Formula, Symmetry, Method, E − E(Pmmm ordering) [meV per atom]
orthorhombic PbCdSn₂TeSe₃, Pmm2, DFT (PBEsol), 2.809